DFT results

crystal & symmetry & system & theory & remark & result \\
\hline
beta-Si3N4 & P63/m & P on Si's site next to a vacancy of N, charge -1, spin 1/2, on the N site with 3 Si at a mean 1.74 Å, about C1 symmetry, nucleus: Si with 4 N at 1.72 to 1.74 Å, 5.4 Å from the atom with the most spin & r²SCAN on HSE06 geometries & this charge is never the stable one & net spin on the atom (in its Voronoi cell) 0.009 electrons \\
diamond cubic Si & Fd-3m & Ge on Si's site next to interstitial Si, charge +1, spin 1/2, about Cs symmetry, nucleus: Si with 3 Si at 2.37 to 2.39 Å and 1 Ge at 2.42 Å, 2.8 Å from the atom with the most spin & r²SCAN on HSE06 geometries & this charge is never the stable one & net spin on the atom (in its Voronoi cell) 0.013 electrons \\
4H-SiC & P63mc & Fe on Si's site, 4H polytype, charge 0, spin 2, on the hexagonal site of Si, about Cs symmetry, nucleus: Si with 4 C at 1.87 to 1.89 Å, 3.1 Å from the atom with the most spin, mean of 4 alike & HSE06 & - & net spin on the atom (in its Voronoi cell) 0.020 electrons; net s spin on the atom (in its PAW sphere) 0.004 electrons; net p spin on the atom (in its PAW sphere) 0.008 electrons; net d spin on the atom (in its PAW sphere) 0.002 electrons \\
anatase TiO2 & I41/amd & Fe on Ti's site, charge +2, spin 2, about Cs symmetry, nucleus: Ti with 6 O at 1.89 to 2.03 Å, 3.02 Å from the atom with the most spin & PBEsol on HSE06 geometries & a lower, rearranged state exists & net spin on the atom (in its Voronoi cell) 0.010 electrons \\
rutile SnO$_{2}$ & P4$_{2}$/mnm & Al–vacancy complex ($\mathrm{Al_{Sn}}$–$\mathrm{V_{O}}$), charge +2, spin 1/2, about Cs symmetry, nucleus: Sn with 6 O at 2.04 to 2.08 Å, 4.63 Å from the atom with the most spin & PBEsol on HSE06 geometries & - & net spin on the atom (in its Voronoi cell) -0.001 electrons \\
monoclinic HfO$_{2}$ & - & N interstitial ($\mathrm{N_{i}}$), charge +2, spin 1/2, about C1 symmetry, nucleus: Hf with 7 O at 2.02 to 2.24 Å and 1 N at 2.59 Å, 2.59 Å from the atom with the most spin & PBEsol on HSE06 geometries & - & net spin on the atom (in its Voronoi cell) 0.004 electrons \\
zinc blende Si$_{0.5}$Ge$_{0.5}$ & F$\bar{4}$3m & C interstitial ($\mathrm{C_{i}}$), an ordered alloy, charge +1, spin 1/2, about C2v symmetry, nucleus: Si with 4 Ge at 2.38 to 2.40 Å, 5.39 Å from the atom with the most spin, mean of 4 alike & DD-PBE0 on HSE06 geometries & sensitive to the k-mesh & net spin on the atom (in its Voronoi cell) 0.013 electrons \\
quartz (SiO$_{2}$) & P3$_{2}$21 & Al–C complex ($\mathrm{Al_{Si}}$–$\mathrm{C_{Si}}$), charge +1, spin 1, about C1 symmetry, nucleus: Si with 4 O at 1.59 to 1.68 Å, 4.41 Å from the atom with the most spin & DD-PBE0 on HSE06 geometries & - & net spin on the atom (in its Voronoi cell) -0.011 electrons \\
zinc-blende GaAs & F-43m & vacancy of As, charge 0, spin 1/2, about Cs symmetry, nucleus: Ga with 3 As at 2.50 to 2.63 Å and 1 Ga at 2.90 Å, 3.59 Å from the atom with the most spin, mean of 2 alike & PBEsol on HSE06 geometries & this charge is never the stable one & net spin on the atom (in its Voronoi cell) 0.046 electrons \\
InGaZnO$_{4}$ & P2/m & Ag substitutional on Ga ($\mathrm{Ag_{Ga}}$), Ga and Zn ordered in rows, charge +1, spin 1/2, about Cs symmetry, nucleus: Ag with 5 O at 1.97 to 2.25 Å, part of the defect, 2.25 Å from the atom with the most spin & HSE06 & - & net spin on the atom (in its Voronoi cell) 0.132 electrons; net s spin on the atom (in its PAW sphere) -0.004 electrons; net p spin on the atom (in its PAW sphere) 0.003 electrons; net d spin on the atom (in its PAW sphere) 0.130 electrons; net f spin on the atom (in its PAW sphere) 0.001 electrons \\
hexagonal GaN & - & Fe–vacancy complex ($\mathrm{Fe_{Ga}}$–$\mathrm{V_{N}}$), charge +2, spin 2, about Cs symmetry, nucleus: Ga with 4 N at 1.94 to 1.96 Å, 3.2 Å from the atom with the most spin, mean of 2 alike & DD-PBE0 on HSE06 geometries & - & net spin on the atom (in its Voronoi cell) 0.011 electrons \\